Calculated properties

We ran BEEF-vdW on Sc4CuAgGa6 in Fmm2, orthorhombic (remark: doubtful: the cell and its end members may not have kept one structure) and found that its energy of mixing from Sc2CuGa3 and Sc2AgGa3 in the Pmm2 structure is 3.501 meV/atom.